Calculated properties

Crystal  Space group  System  Theory  Result
Ta2Mo3C2N3  No. 187  -  r2SCAN meta-GGA  DOS within ~0.2 eV of EF 0.271 states/eV per atom
TaV3Si2C2  P3m1  -  r²SCAN+SOC  DOS within ~0.2 eV of EF 0.415 states/eV per atom
Ag3Sb  No. 59  (010) biaxial strain, ε = +2.25%  r2SCAN meta-GGA  DOS within ~0.2 eV of EF 0.191 states/eV per atom; energy difference ΔE with respect to the unstrained lattice 6.210 meV atom⁻¹; mean in-plane normal stress in the tension-positive convention 2.290 GPa
NiCuIn4  No. 123  under an applied pressure of 1.5 GPa  DFT-LDA  DOS within ~0.2 eV of EF 0.354 states/eV per atom
Ti3HfAl2C2  No. 156  -  r2SCAN meta-GGA  DOS within ~0.2 eV of EF 0.317 states/eV per atom
Sc2S  P-3m1  +2.4% uniaxial strain along [1-100]  WC  DOS within ~0.2 eV of EF 1.059 states/eV per atom; average electron speed at the Fermi level 2.156 10⁵ m/s; energy difference ΔE with respect to the unstrained lattice 4.042 meV atom⁻¹; applied uniaxial stress (σ > 0 for tension) 2.522 GPa
NiIn2  Fm-3m  +2% biaxial strain in the (001) plane  r2SCAN meta-GGA  DOS within ~0.2 eV of EF 0.440 states/eV per atom; average electron speed at the Fermi level 9.791 10⁵ m/s; energy difference ΔE with respect to the unstrained lattice 7.920 meV atom⁻¹; mean in-plane normal stress in the tension-positive convention 3.123 GPa
MgPt2In  No. 139  -  optB88-vdW  DOS within ~0.2 eV of EF 0.282 states/eV per atom; average electron speed at the Fermi level 9.073 10⁵ m/s